{"compound": "Ba₃Lu₄O₉", "space_group": "R32, no. 155", "method": "DFT-HSE06", "optical dielectric constant": 3.76, "refractive index (RI)": 1.94, "birefringence": 0.034, "normal-incidence reflectance below the band gap": 0.102, "optical polarizability [Å³ per formula unit]": 29.6}
{"compound": "Ag₂ZnSiSe₄", "space_group": "I4̄, no. 82", "method": "DFT-r2SCAN", "optical dielectric constant": 7.06, "ε_ion": 2.75, "refractive index (RI)": 2.66, "birefringence": 0.059, "normal-incidence reflectance below the band gap": 0.205, "optical polarizability [Å³ per formula unit]": 30.8}
{"compound": "Li₂W₂O₇", "space_group": "P1̄, no. 2", "method": "DFT-HSE06", "optical dielectric constant": 3.34, "refractive index (RI)": 1.83, "birefringence": 0.188, "normal-incidence reflectance below the band gap": 0.086, "optical polarizability [Å³ per formula unit]": 14.2}
{"compound": "Ba2Mg2As3", "space_group": "C2/m", "method": "r2SCAN and r2SCAN+rVV10", "optical dielectric constant": 8.78, "ε_ion": 7.52, "refractive index (RI)": 2.96, "birefringence": 0.100, "normal-incidence reflectance below the band gap": 0.245, "optical polarizability [Å³ per formula unit]": 34.2}
{"compound": "K₃TaS₄", "space_group": "Pnma, no. 62", "method": "r2SCAN and r2SCAN+rVV10", "optical dielectric constant": 3.55, "ε_ion": 4.25, "refractive index (RI)": 1.88, "birefringence": 0.031, "normal-incidence reflectance below the band gap": 0.094, "optical polarizability [Å³ per formula unit]": 25.2}
{"compound": "Rb₄In₂S₅", "space_group": "P1̄, no. 2", "method": "r2SCAN and r2SCAN+rVV10", "optical dielectric constant": 3.68, "ε_ion": 7.00, "refractive index (RI)": 1.92, "birefringence": 0.132, "normal-incidence reflectance below the band gap": 0.099, "optical polarizability [Å³ per formula unit]": 38.6}
{"compound": "KCuAlF₆", "space_group": "Pnma, no. 62", "method": "DFT-HSE06", "optical dielectric constant": 2.05, "refractive index (RI)": 1.43, "birefringence": 0.023, "normal-incidence reflectance below the band gap": 0.032, "optical polarizability [Å³ per formula unit]": 7.04}
{"compound": "InGeF₇", "space_group": "P2₁, no. 4", "method": "DFT-r2SCAN", "optical dielectric constant": 2.31, "ε_ion": 5.37, "refractive index (RI)": 1.52, "birefringence": 0.011, "normal-incidence reflectance below the band gap": 0.042, "optical polarizability [Å³ per formula unit]": 7.95}
{"compound": "YScO2(O2)", "space_group": "Cm", "method": "DFT-HSE06", "optical dielectric constant": 3.88, "refractive index (RI)": 1.97, "birefringence": 0.155, "normal-incidence reflectance below the band gap": 0.106, "optical polarizability [Å³ per formula unit]": 8.22}
{"compound": "CaLaFeWO₆", "space_group": "P1, no. 1", "method": "r2SCAN+U and HSE06", "optical dielectric constant": 4.82, "ε_ion": 17.9, "refractive index (RI)": 2.20, "birefringence": 0.029, "normal-incidence reflectance below the band gap": 0.140, "optical polarizability [Å³ per formula unit]": 16.7}
{"compound": "Ag₃ZrF₇", "space_group": "Cm, no. 8", "method": "DFT-HSE06", "optical dielectric constant": 2.71, "refractive index (RI)": 1.65, "birefringence": 0.026, "normal-incidence reflectance below the band gap": 0.060, "optical polarizability [Å³ per formula unit]": 13.9}
{"compound": "CuGaCr4S8", "space_group": "F-43m", "method": "DFT-HSE06", "optical dielectric constant": 8.16, "refractive index (RI)": 2.86, "birefringence": 0.000, "normal-incidence reflectance below the band gap": 0.232, "optical polarizability [Å³ per formula unit]": 41.3}
{"compound": "Sr₄Te₂SeS", "space_group": "P2/m, no. 10", "method": "DFT-HSE06", "optical dielectric constant": 4.93, "refractive index (RI)": 2.22, "birefringence": 0.011, "normal-incidence reflectance below the band gap": 0.144, "optical polarizability [Å³ per formula unit]": 35.4}
{"compound": "Tl₂Te₃", "space_group": "C2/c, no. 15", "method": "r2SCAN and r2SCAN+rVV10", "optical dielectric constant": 17.7, "ε_ion": 47.8, "refractive index (RI)": 4.21, "birefringence": 0.677, "normal-incidence reflectance below the band gap": 0.380, "optical polarizability [Å³ per formula unit]": 33.8}
{"compound": "CdGeAsP", "space_group": "Cc, no. 9", "method": "DFT-r2SCAN", "optical dielectric constant": 12.4, "ε_ion": 2.44, "refractive index (RI)": 3.52, "birefringence": 0.073, "normal-incidence reflectance below the band gap": 0.311, "optical polarizability [Å³ per formula unit]": 18.0}
{"compound": "Be4TeO7", "space_group": "F-43m", "method": "DFT-HSE06", "optical dielectric constant": 3.07, "refractive index (RI)": 1.75, "birefringence": 0.000, "normal-incidence reflectance below the band gap": 0.075, "optical polarizability [Å³ per formula unit]": 10.6}